First-principles data

crystal	space group	theory	remark	result
ordered Cs₀.₅Rb₀.₅NaCuP	Pm, No. 6	WC	doubtful	hole effective mass (harmonic mean over directions) 1.767 m_0
Mg2AlIn3Te8	C2	WC	-	hole effective mass (harmonic mean over directions) 0.488 m_0
Lu1 O8 Sc1 Ta2	P2, No. 3	DFT (LDA)	doubtful	hole effective mass (harmonic mean over directions) 2.286 m_0
Sc2TaNbO8	Immm	mBJ	-	hole effective mass (harmonic mean over directions) 2.304 m_0
NaCdPS4	I-4	DFT-PBEsol	-	hole effective mass (harmonic mean over directions) 1.579 m_0; elastic stiffness coefficient c11 35.03 GPa; elastic stiffness coefficient c12 19.60 GPa; elastic stiffness coefficient c13 21.92 GPa; elastic stiffness coefficient c33 27.79 GPa
ordered Hf₀.₄Zr₀.₆S₁.₄Se₀.₆	Cm, No. 8	MS0	-	hole effective mass (harmonic mean over directions) 0.345 m_0
As3 Sb1 Se8	Cm, No. 8	DFT-r2SCAN	-	hole effective mass (harmonic mean over directions) 0.268 m_0
KSrBr3	Cmcm	MS-B86bl	-	hole effective mass (harmonic mean over directions) 1.447 m_0